DFT results

* FeIr3 (Pm-3m): rSCAN (remark: not the ground state; doubtful) density of states within about 0.2 eV of the Fermi level 1.105 states/eV per atom, mean Fermi velocity 5.242 10⁵ m/s
* NbRu3 (I4/mmm), -3.6% uniaxial strain along [001], other dimensions held: HSE06 density of states within about 0.2 eV of the Fermi level 0.681 states/eV per atom, mean Fermi velocity 6.564 10⁵ m/s
* Hf3Zr3GaBi2 (P-62m): MGGAC density of states within about 0.2 eV of the Fermi level 0.340 states/eV per atom
* Y4AlP5 (I4/m): HSE06 density of states within about 0.2 eV of the Fermi level 0.027 states/eV per atom